crystal & symmetry & system & method & remark & result \\
\hline
nickel disilicide & Fm$\bar{3}$m & neutral nickel monovacancy, removed Ni referred to the pure element & RPBE on rescaled r²SCAN geometries & not checked against measurements & defect formation energy 2.21 eV \\
tantalum disilicide & P6$_2$22 & interstitial carbon (C$_\text{i}$) diffusion, in the slowest direction, within the (001) plane & PBEsol + harmonic transition-state theory on rescaled r²SCAN geometries and vibrations & not checked against measurements; most of the impurity would be trapped at vacancies, so a measured diffusivity would be lower & base-10 logarithm of the diffusivity D (m²/s) at 100 °C -15.7; base-10 logarithm of the diffusivity D (m²/s) at 400 °C -11.3; base-10 logarithm of the diffusivity D (m²/s) at 800 °C -9.2; Arrhenius activation energy E$_a$ of diffusion at 400 °C 0.75 eV; log10 D$_0$ (D$_0$ in m²/s, T = 400 °C) -5.7 \\